compound, case, functional, result
the gas-phase reaction Si(OH)(OMe)3 → Si(OMe)3 + OH, -, PBE0-D3(BJ), "initial-state Si-O bond length for the ligand that is lost 1.632 Å; Σ(Wiberg-Mayer bond orders) to the leaving ligand 0.78; k_rel (relaxed force constant) of the bond undergoing dissociation 491 N/m; Q_Bader(L), L = leaving ligand, reactant geometry -0.82 e; electronic dissociation energy to frozen fragments 568 kJ mol⁻¹"
gas-phase reaction SiMe2(OMe)2 → SiMe2(OMe) + OMe, -, PBE0-D3(BJ), "initial-state Si-O bond length for the ligand that is lost 1.648 Å; Σ(Wiberg-Mayer bond orders) to the leaving ligand 0.77; k_rel (relaxed force constant) of the bond undergoing dissociation 445 N/m; Q_Bader(L), L = leaving ligand, reactant geometry -0.83 e; electronic dissociation energy to frozen fragments 496 kJ mol⁻¹"
the gas-phase reaction SiH3(dmae) → SiH3 + dmae, dmae: 2-dimethylaminoethoxo, PBE0-D3(BJ), "initial-state Si-O bond length for the ligand that is lost 1.655 Å; initial-state Si-N bond length for the ligand that is lost 2.662 Å; Σ(Wiberg-Mayer bond orders) to the leaving ligand 0.88; k_rel (relaxed force constant) of the bond undergoing dissociation 407 N/m; Q_Bader(L), L = leaving ligand, reactant geometry -0.79 e; electronic dissociation energy to frozen fragments 478 kJ mol⁻¹"
gas-phase reaction Si(OH)(OMe)3 → Si(OH)(OMe)2 + OMe, -, PBE0-D3(BJ), "initial-state Si-O bond length for the ligand that is lost 1.625 Å; Σ(Wiberg-Mayer bond orders) to the leaving ligand 0.77; k_rel (relaxed force constant) of the bond undergoing dissociation 497 N/m; Q_Bader(L), L = leaving ligand, reactant geometry -0.82 e; electronic dissociation energy to frozen fragments 514 kJ mol⁻¹"
gas-phase reaction SiH3(OtBu) → SiH3 + OtBu, -, PBE0-D3(BJ), "initial-state Si-O bond length for the ligand that is lost 1.638 Å; Σ(Wiberg-Mayer bond orders) to the leaving ligand 0.81; k_rel (relaxed force constant) of the bond undergoing dissociation 469 N/m; Q_Bader(L), L = leaving ligand, reactant geometry -0.82 e; electronic dissociation energy to frozen fragments 459 kJ mol⁻¹"
gas-phase reaction SiCl2(thf) → SiCl2 + THF, thf: tetrahydrofuran, PBE0-D3(BJ), "initial-state Si-O bond length for the ligand that is lost 1.972 Å; Σ(Wiberg-Mayer bond orders) to the leaving ligand 0.43; k_rel (relaxed force constant) of the bond undergoing dissociation 74 N/m; Q_Bader(L), L = leaving ligand, reactant geometry 0.00 e; electronic dissociation energy to frozen fragments 98 kJ mol⁻¹"
the gas-phase reaction Si(CF3)(OMe)3 → Si(CF3)(OMe)2 + OMe, -, PBE0-D3(BJ), "initial-state Si-O bond length for the ligand that is lost 1.612 Å; Σ(Wiberg-Mayer bond orders) to the leaving ligand 0.80; k_rel (relaxed force constant) of the bond undergoing dissociation 519 N/m; Q_Bader(L), L = leaving ligand, reactant geometry -0.80 e; electronic dissociation energy to frozen fragments 510 kJ mol⁻¹"